According to AM05, In3GaP2As2 (Amm2) (remark: doubtful: the gap is so narrow that the bands may be crossed or inverted) has a calculated smallest direct gap of 0.082 eV. According to DFT (PBEsol), AuBa2O2F (R-3m) has a formation energy of -2.34 eV per atom. According to DFT (PBEsol), V3C2N (Immm) (+0.5% biaxial strain in the (001) plane) has a lowest optical phonon at the zone centre (negative if imaginary) of 100.2 cm⁻¹. At the DFT-LDA level, Nb2CSTe (Cm) shows a calculated band gap of 0.00 eV. According to mBEEF, SnHf3O8 (I-42m) (+3.6% biaxial strain parallel to (001)) has an energy relative to the unstrained cell of 45.07 meV/atom and a mean in-plane stress, positive in tension of 17.75 GPa. According to PET-OMat-S (machine-learned potential), Al2In5P7 (R3m) (remark: without LO-TO splitting) has a highest zone-center phonon of 432 cm⁻¹. According to PET-OMat-S (machine-learned potential), ScIr2Ga (Fm-3m) has a lowest optical phonon at the zone centre (negative if imaginary) of 142.4 cm⁻¹. At the DFT (PBEsol) level, IrRh5Ni3 (P31m) shows an elastic Debye temperature of 482.6 K. According to r²SCAN+D3(BJ)-ATM, InAl3PAs3 (Pmm2) (-2% uniaxial strain along [010]) has a volume of 23.0 Å³ per atom. According to DFT (PBEsol), ZrY2LaO (P4/mmm) has a bulk modulus of 77 GPa. According to HSE06+BSE, Mg2CdO3 (P4/nmm) has a refractive index at 589 nm with excitons of 2.062. At the DFT (PBEsol) level, ZnGePAs (R3m) (4 GPa) (remark: without LO-TO splitting) shows a highest zone-center phonon of 387 cm⁻¹. At the r²SCANh level, HgAg2GeTeSSe2 (P1) shows a calculated band gap of 0.77 eV. According to HSE06 hybrid DFT, WPt2Cu (P4/mmm) (+0.75% biaxial strain in the (100) plane) has a calculated band gap of 0.00 eV. At the RS-DDH level, Li2SrGeS2Se2 (C2) (-1% biaxial strain parallel to (001)) shows a calculated smallest direct gap of 3.011 eV. At the SevenNet-l3i5 (machine-learned potential) level, MoNa2O2S2 (C2/c) (remark: doubtful: it relaxed to a cell whose proportions differ from the given one's by over 8%) shows a volume of 22.6 Å³ per atom. At the PET-OMAD-S (machine-learned potential) level, Al2SbBi (I-42d) (remark: without LO-TO splitting) shows a highest zone-center phonon of 325 cm⁻¹. At the rev-vdW-DF2 level, BaPdCuGa (R3m) shows a density of states within about 0.2 eV of the Fermi level of 0.619 states/eV per atom, a mean Fermi velocity of 5.219 10⁵ m/s, a shear modulus (Hill average) of 20.30 GPa, a Young's modulus (Hill average) of 54.08 GPa, an elastic constant C11 of 104.2 GPa and an elastic constant C12 of 49.07 GPa. At the r²SCAN+D4 level, CuLa2LiO2S2 (P-4m2) shows a lowest optical phonon at the zone centre (negative if imaginary) of 73.05 cm⁻¹, a mean electronic relative permittivity of 5.792, a long-wavelength refractive index (mean over directions) of 2.407 and a birefringence (extraordinary less ordinary index) of -0.114. According to DFT (PBEsol), Ce2O2S (P-3m1) (cell parameters taken from Sm2O2S) has a mean distance to the nearest neighbour of 2.419 Å and a mean distance from the Ce site to its 4 nearest neighbours of 2.312 Å. At the PET-OMat-S+D3(BJ) (machine-learned potential) level, PtSn2S4Se2 (C2/m) (-1% biaxial strain parallel to (100)) shows a volume of 21.9 Å³ per atom. At the HSE06+BSE level, double perovskite NbAlSr2O6 (ε = +4.5% along [111], all other strain components zero) shows a binding energy of the lowest direct exciton of 0.727 eV and a refractive index at 589 nm with excitons of 2.204. According to vdW-DF3-opt2, Sc2AgAsSe2 (I-4m2) (uniaxial [100] strain of +1%) has a calculated band gap of 1.00 eV. At the MACE-MPA-0 (machine-learned potential) level, Ir2Hf (Cmmm) (remark: without LO-TO splitting) shows a highest zone-center phonon of 161 cm⁻¹.